DFT results

When Cu9Ag [Pmmm] is calculated with r2SCAN meta-GGA, the magnetization M is 0.00 Bohr magnetons per atom.

We ran r2SCAN meta-GGA on CsCl-type caesium fluoride [Pm-3m] and found that its magnetization M is 0.00 Bohr magnetons per atom.